First-principles data

We ran r²SCAN on a sulfur atom occupying a selenium lattice site in Sn3SeTe2 (#164) (substituted fraction x = 1/4) (remark: doubtful: the cells may differ in a second way, such as a distortion that only some of them made, so their differences needn't come from the stated change) and found that its lattice parameter a is 4.461 Å, its unit cell dimension c is 10.75 Å, its ⟨d⟩ from the doped site to its 6 NNs is 3.053 Å and its change in average atomic volume is 2.108 %.
When LaZn2In (Pmma) is calculated with BEEF-vdW, the density of electronic states g(E) within roughly 0.4 eV on either side of the Fermi level is 0.506 states/eV per atom.
When Al substituting for Ga in Fe6GaSi (P4/mmm) (1 in 4) is calculated with r²SCAN, the density of electronic states g(E) within roughly 0.4 eV on either side of the Fermi level is 0.733 states/eV per atom, the spin polarization P close to the Fermi level is -44.06 %, the net spin magnetic moment per cell is 53.32 Bohr magnetons and the highest spin magnetic moment among all atomic sites is 2.571 Bohr magnetons.
When a neutral vacancy on the calcium sublattice in Rb2CaMgSb2 (#115) (simulation box of 24 atoms) is calculated with mTASK, the net spin magnetic moment per cell is 2 Bohr magnetons and the highest spin magnetic moment among all atomic sites is 0.194 Bohr magnetons.
When a neutral As vacancy (next to 2 Ga and 2 In) in InGa2Al3As6 (Pmm2) (24-atom cell) is calculated with HSE06, the calculated widest band gap in the vicinity of the Fermi level is 0.847 eV and the calculated energy separation between the highest filled and lowest empty states is 0.000 eV.
We ran PET-MAD-S 1.6 (machine-learned potential) on ScSn3 (P63/mmc) and found that its V/N is 24 Å³/atom.
When the LiTaRuSi (110) surface (#216) (film 14.8 angstroms in thickness) is calculated with r²SCAN, the mean distance to the closest neighbouring atom is 2.546 Å, the vertical distance between the film's topmost and bottommost nuclei is 15.02 Å and the minimum nearest-neighbour distance is 2.446 Å.
When the Sr2SiO4 (001) surface (#70) (film 9.7 angstroms in thickness) is calculated with PBEsol+D3(BJ), the calculated energy band gap is 3.6 eV.
We ran r2SCAN+D3(BJ) on a tin atom occupying an indium lattice site (site 1 of 5) in In5Ga3Te2Se6 (#1) (substituted fraction x = 1/10) and found that its energy of substitution is 1.4 eV.
When the Rb3AuSn4 (001) surface (#59) (film 13.1 angstroms in thickness) is calculated with PBEsol, the surface energy is 0.4 J/m^2.
We ran PBEsol on LaAuZn2 (#63) and found that its density of electronic states g(E) within roughly 0.2 eV on either side of the Fermi level is 0.616 states/eV per atom, its arithmetic mean of the Voigt and Reuss shear moduli is 29.67 GPa, its VRH-averaged elastic modulus E is 79.84 GPa, its Poisson's ratio (Voigt–Reuss–Hill average) is 0.346, its longitudinal sound velocity v_l (polycrystalline) is 3.590 km s⁻¹ and its v_t (polycrystal) is 1.744 km s⁻¹.
When a neutral vacancy on the silicon sublattice (site 4 of 5) in GeSi11 (#157) (simulation box of 36 atoms) is calculated with r²SCAN, the mean radial shift ⟨Δr⟩ of the defect's first neighbours (negative if inward) is -0.092 Å and the max. displacement of host atoms is 0.230 Å.
When the BaAgP (11-20) surface (#194) (film 11.1 angstroms in thickness) is calculated with r2SCAN+SOC, the calculated minimum direct band gap is 0.524 eV.
We ran LDA on Ca2Rh2Fe2AsP3 (#5) (remark: doubtful: it includes the strain energy of another functional's geometry) and found that its ΔE_f is -0.9 eV per atom.
When the Nb3Ir4Zn (110) surface (#123) (film 8.1 angstroms in thickness) is calculated with PET-OMat-S (machine-learned potential), the surface energy is 2.4 J/m^2.
We ran r2SCAN+D3(BJ)-ATM on the (100) surface of Cs2IrClBr5 (I4mm) (14.7 Å film) and found that its highest spin magnetic moment among all atomic sites is 0.641 Bohr magnetons.